DFT-PBEsol predicts that orthorhombic Ca₂Mg₂AsS₂Cl (Imm2, #44) (remark: without LO-TO splitting) has a highest zone-center phonon frequency of 307 cm⁻¹.

DFT-PBEsol gives Ca2LaTaO6 (R-3) a lowest optical phonon at the zone centre (negative if imaginary) of 117.1 cm⁻¹.

DFT-PBEsol predicts that tetragonal Ga₄C₂SSe (I-4, #82) has a lowest optical phonon at the zone centre (negative if imaginary) of 102.8 cm⁻¹, a mean electronic relative permittivity of 8.544 and a long-wavelength refractive index (mean over directions) of 2.923.

DFT-r2SCAN gives monoclinic Ba₂SrMgZn₂Se₆ (C2/m, #12) a mean electron effective mass of 0.42 electron masses.

DFT-PBEsol gives tetragonal MgCu₃ (I4/mmm, #139) a resistivity times mean free path, ρλ (in the basal plane) of 7.693 10⁻¹⁶ Ω m² and a resistivity times mean free path, ρλ (along c) of 6.977 10⁻¹⁶ Ω m².

DFT-HSE06 gives Sc3NiCu2 (Cmmm) (at 8 GPa) (remark: without LO-TO splitting) a highest zone-center phonon frequency of 267 cm⁻¹.

PET-MAD-S 1.6 (machine-learned potential) predicts that hexagonal LiF₂H (P6₃/mmc, #194) has a volume of 8.3 Å³ per atom.

DFT-r2SCAN gives trigonal GaAl₂N₃ (P-3m1, #164) (+2% uniaxial strain along [11-20], other dimensions held) an energy relative to the unstrained cell of 6.059 meV/atom and a uniaxial stress, positive in tension of 11.30 GPa.

HSE12s+SOC predicts that hexagonal Mg₃Ir₂RhSn₃ (P-62m, #189) has a volume of 17.6 Å³ per atom.

DFT-PBEsol gives hexagonal TaNi₅ (P-62m, #189) (-3% uniaxial strain along [0001]) (remark: without LO-TO splitting) a highest zone-center phonon frequency of 330 cm⁻¹.

DFT-r2SCAN predicts that orthorhombic V₉TiRe₂ (Cmmm, #65) has a volume of 13.6 Å³ per atom.

DFT (LDA) gives zinc-blende aluminum arsenide (-0.75% biaxial strain in the (001) plane) a calculated band gap of 1.26 eV. Experimentally, unstrained AlAs (zincblende, F-43m) has a band gap of 2.15 eV (300 K, indirect).

PET-OMat-S+D3(BJ) (machine-learned potential) predicts that cubic MgTiRhGa (F-43m, #216) has a lowest optical phonon at the zone centre (negative if imaginary) of 178.2 cm⁻¹, a mean lattice thermal conductivity at 300 K of 10.30 W/(m K) and a mean lattice thermal conductivity at 300 K with a single isotope of each element of 10.42 W/(m K).

r2SCAN+D3(BJ) predicts that trigonal AlAsSnSe (P3m1, #156) has a hole mass (harmonic mean over directions) of 0.296 m_e.

SevenNet-l3i5 (machine-learned potential) predicts that tetragonal manganese disilicide (MnSi₂) (P4/mmm, #123) has a bulk modulus of 214 GPa.

DFT-HSE06 gives trigonal InGa₂N₃ (P3m1, #156) (on the lattice of InAl2N3) a calculated band gap of 1.88 eV.

rVV10 gives rhombohedral Pb₂BiNbO₆ (R3, #146) a formation energy of -1.86 eV per atom.

DFT-PBEsol gives tetragonal Ba₂Sr₃LaCa₆ (I4mm, #107) a formation energy of 0.05 eV per atom.

MACE-MPA-0 (machine-learned potential) gives rhombohedral InGa₂BN₄ (R3m, #160) a lowest optical phonon at the zone centre (negative if imaginary) of 62.79 cm⁻¹.

DFT-PBEsol predicts that Rb2NaAsF6 (Fm-3m) has a calculated smallest direct gap of 4.622 eV.

DFT-r2SCAN gives trigonal strontium metatantalate (SrTa₂O₆) (P-31m, #162) a formation energy of -3.28 eV per atom.

HSEsol gives cubic Ti₆ZnSn (Pm-3, #200) (on the lattice of Ti6ZnGa) a calculated band gap of 0.00 eV.

DFT-HSE06 predicts that Ti4GaSi (I422) (remark: doubtful: it includes the strain energy of another functional's geometry) has a formation energy of -0.54 eV per atom.

AK13 gives cubic NaAg₃ZrS₄ (P-43m, #215) a calculated band gap of 2.82 eV.

HSEsol gives tetragonal Cr₂Mn₃Al (P4/mmm, #123) (+1.5% biaxial strain in the (001) plane) (remark: without LO-TO splitting) a highest zone-center phonon frequency of 445 cm⁻¹.

HSE06+D3 predicts that orthorhombic thiophosphoryl fluoride (PSF₃) (Pmn2₁, #31) (at 1.5 GPa) has a lattice constant a of 6.419 Å, a lattice constant b of 5.757 Å, a lattice constant c of 4.638 Å, a density of 2.326 g/cm³, a mean distance to the nearest neighbour of 1.600 Å and a shortest distance from P to its first shell of neighbours of 1.536 Å.

DFT-HSE06 gives cubic magnesium peroxide (-3% uniaxial strain along [001]) a density of 3.364 g/cm³, a mean distance to the nearest neighbour of 1.650 Å, a shortest distance from Mg to its first shell of neighbours of 2.037 Å, a longest distance from Mg to its first shell of neighbours of 2.090 Å and a mean transverse strain of 0.742 %. As measured, unstrained MgO2 (Pa-3) has a density of 3.3 g/cm³.

PET-OMat-S+D3(BJ) (machine-learned potential) gives cubic Ba₂AuSb (Fm-3m, #225) (+1.5% biaxial strain in the (001) plane) a volume of 35.2 Å³ per atom.

DFT-HSE06 gives rhombohedral MgS₂ (R-3m, #166) a calculated band gap of 2.08 eV.

DFT-r2SCAN predicts that NiAs-type barium oxide has a volume of 20.5 Å³ per atom.

DFT-PBEsol predicts that trigonal CaMg₂P₂ (P-3m1, #164) (-3.6% uniaxial strain along [0001]) has a volume of 20.7 Å³ per atom.

AM05 gives rhombohedral ZnCd₃C₄N₈ (R-3m, #166) (remark: doubtful: it includes the strain energy of another functional's geometry) a formation energy of 0.09 eV per atom.